1. ZrO2: monoclinic ZrO2 with 1 H added, in charge state +1, structure 94f585: r2SCAN E_rel (start = 0) -0.79 eV
2. NiB (Cmcm), (010) surface, no spin: PBE specific surface energy 1.79 J/m²
3. niobium-doped WS₂ with a dopant concentration of 10^20.6 cm⁻³, grown at 1000 °C and anion share 0.75: VASP (PBEsol) (remark: an upper limit) log₁₀ of the charge carried by compensating defects in e per cm³ 12
4. In₄AsSb₃ on −1%-strained AlGaSb₂ (anion first): PBEsol barrier strain magnitude 5.26 %